Calculated properties

ordered Cd0.75Hg0.25Se0.25Te0.75 in R3m by DFT-r2SCAN => formation energy per atom -0.50 eV/atom
Rb3YBr6 in R-3 by LAK (remark: doubtful: it includes the strain energy of another functional's geometry) => formation energy per atom -2.23 eV/atom
TiTaCu2 in P-6m2 by r2SCAN+SOC => formation energy per atom 0.23 eV/atom
HfZrPtS6 in P3m1 by DFT (LDA) (remark: doubtful: it includes the strain energy of another functional's geometry) => formation energy per atom -1.27 eV/atom
Pb3S2Se in P-3m1 by WC (remark: doubtful: it includes the strain energy of another functional's geometry) => formation energy per atom -0.55 eV/atom
AuInSTe in I212121 by N12 => formation energy per atom -0.15 eV/atom
ordered Ga0.5Al0.5Bi in I-42d by r2SCAN+rVV10 => formation energy per atom 0.02 eV/atom
TaNb2Mo3 in Cmmm by PET-OMat-S (machine-learned potential) => formation energy per atom -0.07 eV/atom
Ga2AlBP4 in P3m1 by PET-OMat-S (machine-learned potential) => formation energy per atom -0.27 eV/atom
CaCo2SiGe in I4mm by SevenNet-l3i5 (machine-learned potential) => formation energy per atom -0.57 eV/atom
BaSrCdF6 in Imm2 by DFT-HSE06 => formation energy per atom -3.44 eV/atom
Sc4NS3 in Cmmm by TM => formation energy per atom -1.96 eV/atom
Cs2Rb2OBr2 in I4/mmm by optB88-vdW => formation energy per atom -1.96 eV/atom
ordered Ga0.5Al0.5P in Pmc21 by DFT (LDA) => formation energy per atom -0.52 eV/atom
ordered CsPbCl2.5Br0.5 in Amm2 by PET-OMat-S (machine-learned potential) => formation energy per atom -1.67 eV/atom
In4Al2N3P3 in C222 by MACE-MPA-0 (machine-learned potential) => formation energy per atom -0.25 eV/atom
ordered In0.5Al0.25Ga0.25Te in P1 by DFT-PBEsol => formation energy per atom -0.25 eV/atom
RbNaPtH2 in R3m by DFT-PBEsol => formation energy per atom -0.20 eV/atom
La4Pb3SiO4 in I4mm by DFT-PBEsol => formation energy per atom -2.10 eV/atom
Ni4AuAl3 in P4/mmm by PET-OMat-S (machine-learned potential) => formation energy per atom -0.50 eV/atom
K2CaCdP2 in P-4m2 by SCAN+rVV10 => formation energy per atom -0.75 eV/atom
ZnCd5S4Se2 in Cm by PET-OMat-S (machine-learned potential) => formation energy per atom -0.65 eV/atom
CsSrInCl6 in P312 by vdW-DF3-opt2 => formation energy per atom -1.96 eV/atom
PdSb2 in Pnnm by revTPSS => formation energy per atom -0.34 eV/atom
ordered Ti2As0.5Sb0.5Bi in P2/m by r2SCAN+SOC (remark: doubtful: it includes the strain energy of another functional's geometry) => formation energy per atom -0.40 eV/atom
ordered Y2Si1.5Ge0.5O7 in Pm by SOGGA11 (remark: doubtful: it includes the strain energy of another functional's geometry) => formation energy per atom -2.75 eV/atom
ScAgSn in P-6m2 by DFT-HSE06 => formation energy per atom -0.45 eV/atom
Ge2O3 in R-3 by rVV10 => formation energy per atom -1.55 eV/atom
MoRu in Pmmn by BLYP (remark: doubtful: it includes the strain energy of another functional's geometry) => formation energy per atom 0.15 eV/atom
Pb4S2SeTe in C2/m by DFT-HSE06 (remark: doubtful: it includes the strain energy of another functional's geometry) => formation energy per atom -0.53 eV/atom
GaAlNSb in Pmn21 by vdW-DF3-opt2 (remark: doubtful: it includes the strain energy of another functional's geometry) => formation energy per atom -0.20 eV/atom
TaHfW4Mo2 in P-4m2 by PET-MAD-S 1.6 (machine-learned potential) => formation energy per atom -0.06 eV/atom